| formula | system | method | remark | C_Q(¹¹⁵In) [MHz] | quadrupole asymmetry parameter η |
|---|---|---|---|---|---|
| InGaZnO₄ (amorphous, low density, 4.75 g/cm³) | In atom (neighbours O at 2.07, 2.10, 2.13, 2.15 and 2.17 Å; nearest metal Ga at 3.02 Å; 2.26 Å from the defect) at an O vacancy (charge +2; the missing O was bonded to 1 In, 1 Ga and 1 Zn; nearest metals Zn at 2.0 Å, In at 2.3 Å, Ga at 2.9 Å, Zn at 3.2 Å and Ga at 3.3 Å) | LAK on r2SCAN geometries | such values missed their lab check, which had only other elements; a learned potential made the glass | 196 | 0.65 |